Mg3Rh2Ag [No. 65] / r2SCAN / CIELAB lightness L*: 82 / a*: -1 / CIE b*: 9 / C*_ab: 9
Pd5SbTe [No. 123] / r2SCAN / CIELAB lightness L*: 74 / a*: 5 / CIE b*: 8 / C*_ab: 9
Ta3Mo [P21/m] / r2SCAN / CIELAB lightness L*: 77 / a*: 0.00 / CIE b*: 1 / C*_ab: 1
LaScMgGa [F-43m] / r2SCAN / CIELAB lightness L*: 80 / a*: 1 / CIE b*: 2 / C*_ab: 2
Sr2PdAg3In4 [No. 115] / r2SCAN / CIELAB lightness L*: 89 / a*: -4 / CIE b*: 13 / C*_ab: 13
SrPt2SnBi [No. 11] / r2SCAN+rVV10 / CIELAB lightness L*: 79 / a*: 0.00 / CIE b*: 11 / C*_ab: 11
Cu2Zn7Ga2 [No. 12] / r2SCAN / CIELAB lightness L*: 91 / a*: -1 / CIE b*: -2 / C*_ab: 2
HfIn2 [No. 65] / r2SCAN / CIELAB lightness L*: 81 / a*: 0.00 / CIE b*: 0.00 / C*_ab: 0.00
Ca2Ni3PtSi4 [No. 115] / r2SCAN / CIELAB lightness L*: 79 / a*: 1 / CIE b*: 9 / C*_ab: 9
YPt2Ga2 [No. 129] / r2SCAN / CIELAB lightness L*: 78 / a*: 1 / CIE b*: 10 / C*_ab: 10
TaRuRhAl [No. 216] / r2SCAN / CIELAB lightness L*: 74 / a*: -1 / CIE b*: 1 / C*_ab: 1
SrLa2In6 [No. 191] / r2SCAN / CIELAB lightness L*: 79 / a*: 1 / CIE b*: 8 / C*_ab: 8
Y8GaTe4Se3 [R-3m] / r2SCAN+rVV10 / CIELAB lightness L*: 60 / a*: 5 / CIE b*: 6 / C*_ab: 8
SrLa2Ru [No. 160] / r2SCAN / CIELAB lightness L*: 77 / a*: 0.00 / CIE b*: 0.00 / C*_ab: 0.00
BaSrBiO4 [No. 107] / r2SCAN / CIELAB lightness L*: 36 / a*: -2 / CIE b*: -15 / C*_ab: 15
TaWS4 [No. 38] / r2SCAN+rVV10 / CIELAB lightness L*: 62 / a*: -4 / CIE b*: -6 / C*_ab: 7